Relaxed structures from a DFT study of one H2O molecule in amorphous LaAlO3

They can include metastable forms, forms that only their symmetry keeps from distorting, and reference structures, such as a clean host or a free molecule. Many lattices were held, and may come from another functional. Learned potentials proposed many of the starting structures, and made any amorphous part.

A cell of the film with one added H2O (21 Al, 2 H, 21 La and 64 O atoms), relaxed in r2SCAN+rVV10:
108
Lattice="11.3085 -0.0974 0.2055 -0.0969 11.4172 0.0077 0.2044 0.0072 11.6078" pbc="T T T"
O 11.025 3.29 0.4
Al 9.414 4.244 0.5
La 3.575 5.984 0.537
O 0.994 5.966 0.554
O 8.239 5.74 0.656
Al 1.205 10.504 0.682
O 2.433 3.779 0.781
O 0.793 0.769 1.005
O 5.303 3.894 0.976
O 6.269 10.053 0.96
O 3.767 1.305 1.135
O 8.28 2.99 1.158
Al 3.899 3.012 1.414
Al 0.637 4.417 1.36
O 0.188 9.281 1.603
O 5.393 6.906 1.695
La 10.184 7.196 1.833
O 8.746 11.329 1.882
O 10.218 4.843 2.118
Al 7.666 9.967 2.081
O 8.162 8.28 2.205
La 6.945 4.942 2.389
O 2.218 10.5 2.415
La 4.656 10.711 2.511
La 1.616 1.457 2.901
O 1.076 4.073 3.056
La 8.16 1.626 3.194
O 3.684 3.195 3.191
O 3.331 5.95 3.163
Al 0.783 9.775 3.164
O 5.94 1.499 3.355
Al 4.752 6.987 3.361
O 4.117 8.606 3.684
O 6.94 10.233 3.743
Al 2.616 4.513 3.797
O 0.074 11.158 3.939
O 8.105 3.907 4.197
O 6.131 6.317 4.239
O 9.949 6.926 4.23
O 1.028 8.372 4.229
O 3.583 0.785 4.335
Al 4.667 2.196 4.293
La 7.823 7.984 4.715
La 10.329 4.52 4.812
Al 2.735 8.457 4.768
O 0.295 2.193 5.07
O 9.055 0.936 5.29
Al 10.744 0.542 5.416
O 2.302 4.112 5.462
Al 10.977 7.657 5.576
O 5.035 2.956 5.778
O 2.627 9.916 5.783
Al 3.322 0.114 5.917
O 3.251 7.282 5.926
O 9.752 8.897 6.051
La 6.953 11.273 6.125
Al 1.474 2.756 6.264
La 6.963 4.304 6.288
O 11.174 6.063 6.392
O 8.038 6.414 6.638
H 1.488 9.078 6.654
O 2.439 1.361 6.801
O 6.702 8.854 6.804
O 0.87 8.333 6.897
O 4.69 11.309 6.875
O 10.957 -0.066 7.045
O 9.193 3.933 7.01
La 2.053 5.777 7.228
O 7.005 1.747 7.442
La 4.392 8.816 7.378
Al 9.784 9.962 7.444
O 0.808 3.592 7.62
Al 7.085 7.372 7.749
H 0.312 8.648 7.717
O 5.462 6.63 7.861
O 8.363 10.815 7.968
La 9.355 1.873 8.111
La 4.716 2.143 8.064
La 9.743 5.716 8.542
O 6.177 4.03 8.675
La 1.213 11.329 8.697
O 10.666 9.229 8.759
O 2.728 9.559 8.767
O 3.508 4.603 8.868
Al 5.096 5.377 9.036
O 7.999 7.31 9.228
O 0.818 5.892 9.273
O 11.2 1.47 9.634
O 2.833 1.506 9.799
La 1.374 3.432 9.888
O 5.189 9.075 9.909
La 6.994 10.797 10.051
O 8.322 1.33 10.239
O 5.425 1.141 10.319
O 9.297 4.147 10.267
Al 3.475 9.176 10.298
Al 10.388 9.178 10.495
O 5.493 5.966 10.625
Al 1.058 6.913 10.671
La 7.04 3.196 10.754
O 2.634 7.729 10.834
O 0.34 10.422 10.797
Al 3.844 0.792 11.049
O 10.811 7.588 11.042
O 8.817 9.693 11.012
La 7.108 7.614 11.426
O 3.076 10.545 11.382
La 10.21 0.927 11.688

A cell of the film with one added H2O (21 Al, 2 H, 21 La and 64 O atoms), relaxed in r2SCAN+rVV10:
108
Lattice="11.3085 -0.0974 0.2055 -0.0969 11.4172 0.0077 0.2044 0.0072 11.6078" pbc="T T T"
O 11 3.242 0.43
Al 9.401 4.219 0.484
O 0.994 5.995 0.496
O 8.225 5.751 0.617
La 3.536 5.974 0.555
Al 1.28 10.45 0.663
O 2.417 3.753 0.791
O 0.849 0.721 0.923
O 5.304 3.922 1.022
O 6.289 10.077 0.955
O 3.798 1.317 1.141
O 8.226 3.029 1.172
Al 0.616 4.451 1.332
Al 3.903 3.022 1.43
O 0.197 9.267 1.581
O 5.311 7.015 1.714
La 10.173 7.191 1.709
O 8.74 11.327 1.939
O 10.202 4.869 2.072
Al 7.652 9.967 2.102
O 8.15 8.275 2.176
La 6.949 5.015 2.381
O 2.203 10.493 2.438
La 4.628 10.679 2.516
La 1.601 1.474 2.836
O 1.045 4.111 3.041
Al 0.738 9.804 3.148
La 8.133 1.682 3.159
O 3.664 3.201 3.203
O 3.284 5.963 3.178
O 5.926 1.454 3.389
Al 4.668 7.034 3.384
Al 2.583 4.518 3.801
O 4.021 8.619 3.841
O 6.899 10.169 3.756
O 0.011 11.207 3.857
O 8.118 3.96 4.192
O 6.062 6.354 4.239
O 9.87 6.865 4.156
O 3.544 0.788 4.316
Al 4.648 2.189 4.297
O 0.936 8.443 4.29
La 7.745 7.977 4.688
La 10.323 4.534 4.834
Al 2.606 8.52 4.919
O 0.303 2.209 5.013
O 9.035 1 5.253
Al 10.719 0.584 5.359
Al 10.838 7.644 5.416
O 2.269 4.117 5.463
O 5.047 2.95 5.778
Al 3.324 0.126 5.906
O 2.547 9.969 5.912
O 9.775 8.928 5.985
O 3.061 7.328 6.083
La 6.972 11.298 6.11
Al 1.464 2.735 6.238
La 6.976 4.295 6.308
O 11.231 6.29 6.459
O 8.027 6.427 6.632
O 2.473 1.388 6.796
O 6.696 8.86 6.798
O 4.714 11.319 6.834
O 10.955 -0.021 6.983
O 9.233 3.969 6.989
La 2.023 5.672 7.331
La 4.401 8.815 7.344
Al 9.83 9.978 7.383
O 7.031 1.755 7.466
O 0.76 3.499 7.612
Al 7.091 7.386 7.756
O 5.463 6.641 7.881
O 8.401 10.814 7.93
La 9.397 1.9 8.13
La 4.732 2.131 8.071
H 0.492 8.326 8.384
La 9.741 5.726 8.62
O 1.346 7.819 8.637
La 1.244 11.317 8.593
O 6.202 4.041 8.674
H 2.017 8.606 8.735
O 10.713 9.244 8.677
O 3.538 4.564 8.911
O 2.931 9.675 8.899
Al 5.111 5.376 9.057
O 8.01 7.354 9.235
O 0.722 5.539 9.416
O 11.211 1.367 9.634
O 2.88 1.401 9.791
La 1.37 3.314 9.948
O 5.331 9.013 9.987
La 7.065 10.807 10.017
O 5.471 1.125 10.324
O 8.36 1.332 10.253
O 9.25 4.107 10.259
Al 3.642 9.152 10.414
Al 10.46 9.174 10.427
Al 1.101 6.905 10.491
O 5.501 5.952 10.652
O 0.5 10.316 10.729
La 7.027 3.178 10.769
O 10.802 7.54 10.919
O 2.723 7.711 10.853
O 8.964 9.836 10.997
Al 3.901 0.754 11.066
La 7.042 7.638 11.42
O 3.233 10.491 11.513
La 10.225 0.774 11.683

A cell of the film with one added H2O (21 Al, 2 H, 21 La and 64 O atoms), relaxed in r2SCAN+rVV10:
108
Lattice="11.3085 -0.0974 0.2055 -0.0969 11.4172 0.0077 0.2044 0.0072 11.6078" pbc="T T T"
O 11.03 3.268 0.403
Al 9.45 4.286 0.435
O 1.009 5.975 0.549
O 8.307 5.834 0.581
La 3.564 5.995 0.559
Al 1.264 10.455 0.643
O 2.431 3.768 0.797
H 6.539 0.056 0.902
O 0.844 0.719 0.944
H 5.544 1.3 1.044
O 5.332 3.925 1.05
O 6.319 10.031 1.006
O 6.51 1.093 1.065
O 3.877 1.341 1.087
O 8.277 3.147 1.142
Al 0.631 4.423 1.347
Al 3.902 3.055 1.435
O 0.25 9.251 1.582
O 5.307 7.027 1.731
La 10.18 7.203 1.768
O 8.785 11.241 1.979
O 10.235 4.883 2.077
O 8.144 8.207 2.227
Al 7.685 9.897 2.17
La 7.023 5.083 2.353
O 2.257 10.493 2.447
La 4.634 10.619 2.698
La 1.592 1.476 2.855
La 8.077 1.7 3.04
O 1.066 4.052 3.038
Al 0.783 9.8 3.144
O 3.713 3.189 3.217
O 3.278 5.949 3.194
Al 4.676 7.002 3.401
Al 2.594 4.493 3.802
O 6.852 10.069 3.774
O 6.008 1.346 3.908
O 4.021 8.585 3.868
O 0.056 11.197 3.854
O 8.112 3.965 4.159
O 9.873 6.835 4.19
O 3.482 0.841 4.344
O 6.064 6.329 4.251
O 0.94 8.427 4.276
Al 4.617 2.226 4.438
La 10.327 4.506 4.825
La 7.742 7.935 4.765
Al 2.592 8.518 4.929
O 0.269 2.206 5.026
O 9.023 0.976 5.125
Al 10.695 0.568 5.32
Al 10.856 7.632 5.427
O 2.217 4.106 5.454
Al 3.283 0.155 5.93
O 4.882 3.111 5.882
O 2.542 9.992 5.865
La 7.05 -0.054 6.009
O 9.779 8.911 5.974
O 3.03 7.357 6.117
Al 1.421 2.732 6.257
La 6.983 4.225 6.311
O 11.275 6.296 6.476
O 7.999 6.396 6.682
O 2.421 1.393 6.833
O 6.692 8.856 6.832
O 4.693 11.364 6.824
O 10.943 -0.021 6.948
O 9.275 3.978 6.95
La 2.11 5.657 7.298
O 7.049 1.839 7.354
La 4.377 8.862 7.363
Al 9.843 9.964 7.371
O 0.742 3.548 7.622
Al 7.043 7.369 7.78
O 5.415 6.633 7.904
O 8.41 10.844 7.855
La 9.441 1.914 8.092
La 4.697 2.165 8.096
La 9.773 5.793 8.561
La 1.215 11.208 8.579
O 6.221 4.031 8.73
O 10.743 9.246 8.658
O 2.825 9.578 8.822
O 3.552 4.522 8.935
Al 5.121 5.358 9.085
O 7.993 7.389 9.239
O 0.854 5.828 9.289
O 11.216 1.371 9.623
O 2.826 1.442 9.802
La 7.08 10.766 9.823
La 1.351 3.319 9.909
O 5.271 9.045 9.961
O 5.425 1.024 10.198
O 8.385 1.296 10.168
O 9.34 4.148 10.215
Al 3.556 9.147 10.337
Al 10.444 9.152 10.374
Al 1.086 6.895 10.647
O 5.49 5.994 10.666
La 7.077 3.082 10.796
O 2.663 7.711 10.822
O 0.421 10.342 10.752
O 8.92 9.803 10.935
Al 3.871 0.733 11.01
O 10.822 7.561 10.961
La 7.057 7.669 11.405
O 3.16 10.495 11.443
La 10.223 0.722 11.652

A cell of the film with one added H2O (21 Al, 2 H, 21 La and 64 O atoms), relaxed in r2SCAN+rVV10:
108
Lattice="11.4109 -0.0648 0.4733 -0.0711 11.2932 -0.0575 0.4808 -0.0543 11.5943" pbc="T T T"
La 0.986 8.706 0.422
H 1.511 0.335 0.471
O 6.122 9.251 0.827
La 4.742 11.182 0.816
O 9.338 2.758 0.977
Al 1.175 2.495 1.128
La 8.282 9.54 1.065
O 4.873 2.59 1.275
La 8.138 4.723 1.408
Al 0.49 5.628 1.541
O 2.298 1.181 1.661
Al 9.715 1.207 1.664
O 1.234 4.069 1.915
O 1.581 6.931 2.058
La 3.561 4.742 2.229
O 0.513 10.138 2.299
O 4.887 6.715 2.382
O 11.281 1.558 2.584
O 8.778 0.148 2.718
Al 1.174 0.426 2.802
Al 5.676 2.46 2.806
O 10.028 8.124 2.791
O 10.405 5.306 2.905
O 7.123 3.381 3.004
O 7.804 6.343 3.311
O 5.387 0.814 3.391
Al 9.488 6.646 3.541
Al 5.027 7.956 3.64
Al 2.138 7.435 3.66
O 6.213 9.328 3.732
O 3.403 8.65 3.82
O 4.643 3.466 3.873
Al 10.997 9.101 3.902
O 2.657 5.891 4.267
O 1.708 0.345 4.447
O 0.774 8.289 4.403
Al 5.974 10.924 4.434
Al 9.058 0.082 4.451
La 10.884 3.428 4.636
La 6.364 4.897 4.759
O 9.795 9.886 4.889
O 1.774 3.222 4.978
O 9.934 1.41 5.125
O 5.508 7.219 5.18
O 7.54 0.008 5.314
La 3.663 1.857 5.299
O 9.651 6.798 5.299
O 8.642 4.116 5.491
La 7.702 8.426 5.464
Al 2.271 4.839 5.589
O 4.887 10.873 5.85
La 2.605 9.8 5.924
O 0.681 5.312 6.141
Al 8.885 5.588 6.354
O 5.783 2.995 6.529
O 3.599 4.72 6.734
O 7.354 6.281 6.751
La 11.634 0.814 6.892
O 2.563 0.802 7.019
La 11.231 7.557 7.049
O 2.408 7.77 6.992
O 0.374 9.893 6.969
La 8.044 2.107 7.08
O 10.538 2.893 7.195
O 6.725 9.205 7.401
Al 5.558 10.55 7.485
La 4.987 7.075 7.599
Al 4.79 3.848 7.703
Al 11.191 4.374 7.831
O 9.822 5.485 7.808
O 9.247 8.319 8.175
O 4.286 9.609 8.273
O 6.472 0.515 8.379
O 5.609 5.055 8.656
Al 2.08 7.823 8.706
O 9.133 0.727 8.842
Al 7.692 8.747 8.838
O 0.484 4.034 8.867
O 0.531 7.02 8.915
O 3.956 3.025 9.021
O 7.97 3.207 9.241
O 11.713 0.846 9.276
La 2.494 1.209 9.35
La 7.927 5.552 9.335
O 3.42 7.02 9.492
O 6.613 7.56 9.537
O 1.935 9.353 9.562
La 10.613 10.067 9.554
Al 7.635 0.282 9.71
La 2.442 4.814 9.942
Al 3.653 9.722 9.931
O 8.1 9.924 10.067
La 10.279 2.444 10.214
O 4.178 0.061 10.463
La 5.847 3.108 10.681
Al 10.964 6.677 10.846
O 1.596 2.711 11.032
O 9.642 5.589 10.971
O 6.978 0.936 11.189
O 1.369 11.104 11.321
O 10.631 8.349 11.399
O 6.906 5.077 11.496
O 0.817 6.138 11.487
O 4.054 5.006 11.576
La 5.367 7.132 11.567
O 3.806 9.005 11.557
O 10.36 0.082 11.849
H 11.834 -0.035 11.933

A cell of the film with one added H2O (21 Al, 2 H, 21 La and 64 O atoms), relaxed in r2SCAN+rVV10:
108
Lattice="11.3335 0.2882 -0.0086 0.2871 11.6971 -0.0425 -0.0135 -0.0481 11.3917" pbc="T T T"
Al 6.609 5.742 0.048
O 0.752 9.907 -0.037
Al 2.489 9.648 0.076
O 2.999 8.005 0.405
Al 10.666 9.232 0.409
La 11.258 1.063 0.609
Al 2.335 3.775 0.583
O 5.117 1.335 0.687
O 9.553 3.064 0.912
O 8.057 6.32 0.884
O 5.377 6.709 0.881
Al 5.403 2.995 1.14
O 1.564 5.289 1.073
La 10.254 5.304 1.056
O 3.159 10.841 1.15
O 1.25 2.586 1.23
O 3.818 3.624 1.505
Al 4.026 7.472 1.729
O 9.244 0.417 1.993
La 5.682 11.003 2.039
O 10.489 9.442 2.214
O 7.629 9.712 2.351
O 6.497 2.858 2.529
O 4.885 8.79 2.53
Al 9.116 10.581 2.615
Al 1.791 5.711 2.821
La 7.036 7.52 2.774
Al 2.446 10.771 2.752
O 0.887 0.268 2.902
O 3.327 6.556 3.027
La 2.567 2.077 3.146
La 8.976 2.511 3.083
H 6.694 4.242 3.142
O 9.616 4.836 3.22
O 0.419 6.729 3.152
Al 0.301 8.423 3.412
O 1.836 9.284 3.425
O 6.694 5.064 3.741
O 3.786 11.339 3.742
O 2.076 4.335 3.917
O 6.52 0.41 3.96
Al 6.117 2.101 4.106
O 9.006 10.652 4.42
H 7.305 4.84 4.511
O 8.89 7.48 4.544
O 4.506 2.476 4.566
Al 9.634 5.795 4.673
La 4.344 5.12 4.845
O 5.777 7.346 4.789
La 4.028 8.925 4.867
O 7.39 2.768 5.066
O 11.024 9.113 5.078
O 9.944 1.862 5.199
Al 9.255 9.08 5.229
La 0.452 11.482 5.188
O 1.762 1.53 5.329
Al 7.387 11.07 5.265
O 11.075 5.647 5.639
O 5.734 10.454 5.752
O 8.46 5.144 5.854
O 3.038 7.075 6.131
La 3.775 0.636 6.235
Al 8.49 2.022 6.181
La 1.294 3.633 6.162
O 7.886 9.452 6.316
O 2.479 10.568 6.482
O 7.51 0.566 6.637
La 7.27 6.937 6.604
O 3.364 4.053 6.678
La 0.681 7.219 6.723
O 5.358 5.672 7.047
Al 4.182 6.939 7.448
Al 6.321 9.796 7.424
O 11.11 11.839 7.431
O 5.162 8.419 7.542
O 9.471 7.117 7.744
O 9.034 2.509 7.795
La 9.978 4.822 7.833
O 5.692 11.356 8.139
Al 6.761 0.815 8.25
O 0.447 2.488 8.232
O 0.826 5.385 8.169
Al 10.46 1.584 8.354
O 3.323 1.799 8.38
O 6.234 2.424 8.643
La 4.587 4.017 8.624
La 1.431 10.415 8.613
O 0.975 8.209 8.746
O 7.25 9.243 8.961
O 3.689 6.539 9.073
Al 1.852 2.229 9.276
O 7.568 0.336 9.724
O 6.667 6.414 9.831
La 8.847 7.433 9.908
O 10.146 1.406 10.037
O 9.389 4.931 10.046
O 3.356 9.896 9.959
La 1.555 6.409 10.118
La 5.145 8.238 10.126
La 4.166 0.312 10.229
O 1.69 0.731 10.182
O 2.442 3.654 10.216
Al 7.691 10.408 10.284
La 8.237 2.699 10.383
O 9.143 9.683 11.012
O 6.126 10.26 11.146
O 10.818 7.496 11.329
O 6.223 3.975 11.354

A cell of the film with one added H2O (21 Al, 2 H, 21 La and 64 O atoms), relaxed in r2SCAN+rVV10:
108
Lattice="11.9052 0.3517 0.0342 0.347 11.219 -0.4251 0.0254 -0.4114 11.3609" pbc="T T T"
O 6.97 8.943 -0.074
O 9.192 7.169 0.039
O 12.044 8.416 -0.032
Al 7.473 3.188 0.124
La 6.229 6.356 0.089
O 2.932 9.752 0.134
O 1.772 1.264 0.338
La 2.368 7.32 0.361
La 1.075 3.59 0.569
Al 3.436 1.4 0.822
O 3.859 3.148 0.8
O 11.3 5.387 0.847
Al 8.433 8.538 0.823
O 7.662 4.681 0.998
O 9.288 10.03 1.119
La 5.122 9.803 1.373
O 7.212 2.272 1.593
O 4.48 7.542 1.699
O 10.379 1.019 1.811
O 2.441 5.187 1.922
La 9.512 5.963 2.012
La 11.622 9.796 2.138
O 7.659 7.622 2.174
O 3.88 0.767 2.349
Al 3.866 4.213 2.29
O 5.501 4.842 2.412
Al 6.937 3.784 2.603
O 1.851 8.084 2.704
O 0.412 2.86 2.788
O 10.885 7.7 3.015
O 6.376 11.137 3.004
La 8.196 0.575 3.145
Al 11.171 1.923 3.056
Al 3.507 7.793 3.204
Al 4.952 1.467 3.643
O 3.785 3.063 3.641
O 8.087 4.734 3.636
La 0.91 6.025 3.671
O 4.57 9.057 3.815
O 0.187 0.321 3.898
O 10.085 10.417 3.898
O 6.412 2.607 3.981
La 6.212 6.775 3.982
O 9.761 2.395 4.084
H 1.651 10.666 4.055
H 3.23 10.053 4.167
O 3.582 6.433 4.291
La 1.855 1.943 4.614
Al 9.263 3.961 4.737
O 2.445 10.43 4.651
La 9.731 8.436 4.963
O 10.578 5.074 5.05
O 7.418 8.35 5.066
O 4.376 0.956 5.248
O 1.484 4.376 5.214
La 6.028 10.165 5.409
Al 6.905 2.585 5.683
O 0.381 7.468 5.677
La 3.827 4.698 5.9
O 7.417 0.939 6.06
O 8.239 3.642 6.128
La 10.294 0.76 6.2
Al 11.88 4.473 6.159
O 5.869 6.057 6.261
O 11.863 2.747 6.403
Al 4.375 1.706 6.842
O 2.788 2.378 6.836
O 5.593 2.969 6.788
La 1.931 9.2 6.795
O 9.583 10.029 6.758
O 4.291 9.37 7.098
O 0.368 -0.216 7.225
Al 11.736 7.141 7.223
O 9.951 7.367 7.344
O 11.903 5.457 7.594
La 8.059 5.7 7.555
O 3.209 5.722 7.81
O 4.977 0.549 8.012
Al 9.259 8.886 8.021
La 5.015 7.26 8.202
O 9.655 1.626 8.289
O 7.572 8.464 8.297
La 1.163 1.641 8.363
O 0.604 7.775 8.449
La 7.326 1.359 8.521
Al 4.449 10.6 8.645
O 2.676 10.68 8.83
O 9.369 4.529 9.028
O 6.652 5.991 9.233
Al 9.962 2.947 9.393
Al 3.004 4.943 9.376
O 3.327 3.209 9.458
O 10.099 9.113 9.533
O 5.264 9.357 9.57
O 7.807 10.901 9.637
Al 6.995 9.349 9.713
O 11.62 3.054 9.933
Al 11.801 8.916 9.869
La 11.077 5.876 10.087
O 0.366 10.189 10.24
O 6.208 2.873 10.296
O 1.536 5.128 10.324
O 4.116 6.001 10.321
Al 4.528 2.471 10.453
Al 2.067 10.486 10.509
O 4.323 0.7 10.645
O 8.877 2.248 10.616
La 9.632 0.036 11.093

A cell of the film with one added H2O (21 Al, 2 H, 21 La and 64 O atoms), relaxed in r2SCAN+rVV10:
108
Lattice="11.9052 0.3517 0.0342 0.347 11.219 -0.4251 0.0254 -0.4114 11.3609" pbc="T T T"
O 6.938 8.996 -0.066
Al 7.524 3.245 0.064
O 9.197 7.205 0.063
O 12.007 8.47 0.059
La 6.165 6.391 0.186
O 1.973 1.256 0.33
O 2.82 9.745 0.275
Al 3.691 1.555 0.475
O 3.876 3.36 0.495
La 2.298 7.322 0.527
La 1.024 3.527 0.622
O 11.2 5.287 0.797
Al 8.399 8.561 0.83
O 7.636 4.722 0.989
O 9.26 10.044 1.151
O 7.35 2.295 1.535
La 5.178 9.726 1.528
H 2.674 10.561 1.694
O 4.573 0.858 1.76
O 4.391 7.447 1.797
O 10.382 1.009 1.864
O 2.389 5.144 1.964
La 9.493 5.989 2.026
Al 3.843 4.154 2.187
O 7.575 7.629 2.153
La 11.565 9.83 2.246
O 5.469 4.776 2.416
Al 6.947 3.762 2.557
O 2.88 10.753 2.669
O 0.337 2.873 2.818
O 1.899 8.163 2.975
Al 11.083 1.961 3.127
O 10.924 7.642 3.066
H 2.482 9.966 3.105
O 6.379 11.012 3.098
La 8.158 0.58 3.153
O 3.665 2.806 3.317
Al 3.546 7.684 3.371
Al 4.935 1.412 3.468
O 8.067 4.723 3.634
La 0.943 5.947 3.795
O 6.383 2.546 3.89
O 9.994 10.335 3.918
O 4.789 8.752 3.999
O 11.915 0.738 4.092
O 9.663 2.407 4.126
La 6.192 6.638 4.13
O 3.496 6.287 4.423
La 1.809 1.796 4.597
Al 9.214 3.974 4.787
La 9.758 8.338 5.034
O 4.267 0.868 5.067
O 10.554 5.04 5.155
O 7.484 8.128 5.224
O 1.47 4.266 5.31
La 6.115 10.082 5.383
Al 6.868 2.57 5.601
O 0.344 7.386 5.765
O 7.458 0.952 5.989
O 8.131 3.676 6.138
La 10.345 0.665 6.152
La 3.703 4.702 6.25
Al 11.855 4.399 6.251
O 5.775 6.001 6.419
O 11.805 2.679 6.5
O 0.937 10.845 6.537
O 5.5 2.921 6.632
Al 4.369 1.587 6.664
O 9.596 9.972 6.777
O 2.763 2.174 6.861
La 1.992 8.95 6.881
O 4.288 9.377 7.082
Al 11.692 7.089 7.317
O 9.915 7.321 7.474
La 8.003 5.674 7.633
O 11.941 5.416 7.668
O 5.106 0.439 7.766
O 3.032 6.235 7.82
Al 9.24 8.884 8.084
La 1.129 1.435 8.332
O 9.739 1.54 8.294
La 5.095 7.419 8.31
O 7.532 8.562 8.373
La 7.374 1.37 8.453
O 0.53 7.762 8.533
Al 4.455 10.701 8.519
O 2.679 10.572 8.842
O 3.657 3.764 9.024
O 9.444 4.49 8.97
Al 2.937 5.319 9.349
O 6.65 6.011 9.347
Al 10.046 2.912 9.351
O 10.073 9.176 9.589
O 5.256 9.594 9.61
O 7.82 11.02 9.675
Al 6.979 9.496 9.775
O 11.697 2.956 9.928
Al 11.768 8.955 9.949
O 4.227 1.063 10.125
Al 4.575 2.819 10.126
La 11.055 5.88 10.12
O 6.309 2.965 10.183
O 0.38 10.242 10.244
O 4.036 6.34 10.338
O 1.541 5.162 10.392
Al 2.094 10.476 10.538
O 8.944 2.299 10.59
La 9.626 0.101 11.136

A cell of the film with one added H2O (21 Al, 2 H, 21 La and 64 O atoms), relaxed in r2SCAN+rVV10:
108
Lattice="12.098 -0.072 0.1081 -0.0784 11.0213 -0.0475 0.1038 -0.0461 11.2442" pbc="T T T"
O 0.038 4.036 0.089
O 2.614 10.627 0.061
La 1.307 6.091 0.195
La 2.706 2.009 0.444
O 8.539 4.937 0.369
O 3.36 4.56 0.5
O 6.41 9.011 0.484
La 9.495 7.276 0.862
Al 4.572 5.745 1.092
O 8.617 -0.014 1.172
O 6.387 2.136 1.209
La 0.307 10.057 1.322
La 4.179 9.486 1.485
Al 7.36 9.76 1.709
O 3.509 6.945 1.818
O 1.09 1.654 2.173
La 11.609 3.213 2.173
La 7.539 3.797 2.262
O 3.972 1.141 2.367
O 5.633 5.219 2.389
O 11.375 7.998 2.465
Al 5.684 1.318 2.562
O 0.66 5.397 2.591
O 6.11 10.648 2.551
Al 9.333 0.6 2.736
O 8.097 8.476 2.653
O 10.743 10.76 2.838
O 9.438 2.342 2.921
O 2.176 9.769 2.87
O 10.054 5.625 3.023
Al 11.617 6.504 3.321
La 2.798 5.371 3.7
La 6.469 6.928 3.922
O 4.631 8.727 3.892
O 6.421 2.068 3.984
Al 2.899 8.744 4.094
O 8.473 0.054 4.193
La 2.312 0.976 4.171
O 1.852 7.383 4.374
La 9.846 9.106 4.408
O 7.762 4.568 4.46
Al 9.262 5.455 4.606
O 2.756 3.274 4.692
O 4.658 5.664 5.123
O 11.545 6.99 5.067
La 5.888 10.468 5.087
O 8.755 7.039 5.161
La 8.748 2.202 5.407
Al 0.777 8.319 5.531
La 5.039 3.245 5.595
O 10.353 4.5 5.63
O 2.34 9.477 5.613
O 4.326 0.973 5.652
O 11.736 9.587 5.739
O 0.67 1.277 5.938
O 6.283 7.625 6.061
Al 11.433 5.721 6.326
O 1.048 5.297 6.367
Al 5.087 6.498 6.625
O 9.913 0.495 6.672
Al 11.655 0.048 6.753
O 4.599 9.657 6.995
O 7.186 2.704 7.052
La 1.377 3.101 7.102
Al 3.022 8.832 7.145
O 7.318 10.25 7.11
O 1.183 7.851 7.211
O 3.545 7.051 7.279
O 3.662 3.149 7.534
O 5.846 5.187 7.54
Al 1.933 6.299 7.545
La 8.227 7.246 7.603
O 9.658 8.965 7.848
Al 8.924 10.553 7.829
O 10.886 6.291 7.865
Al 7.126 4.093 8.071
Al 5.955 9.642 8.093
La 3.702 0.792 8.285
O 11.801 10.828 8.444
O 11.556 2.677 8.567
O 2.509 9.667 8.59
O 8.436 5.084 8.659
O 6.23 8.073 8.718
O 1.958 5.435 9.046
La 11.63 8.378 9.089
O 5.538 10.882 9.223
O 1.738 1.693 9.446
La 4.23 4.388 9.42
O 8.813 0.092 9.539
Al 12.106 1.259 9.495
La 10.713 4.574 9.561
O 6.642 3.841 9.765
O 4.486 2.179 10.057
Al 2.753 9.168 10.218
La 6.834 1.485 10.273
O 7.934 7.122 10.325
Al 7.48 5.397 10.356
Al 6.073 7.818 10.451
O 4.237 8.302 10.582
O 11.28 6.51 10.709
O 9.2 2.644 10.769
O 1.308 8.343 10.786
O 5.751 6.043 10.932
Al 9.741 10.798 10.893
O 11.193 0.929 11.024
H 10.043 2.143 10.974
O 10.496 9.247 11.098
H 9.046 3.546 11.254
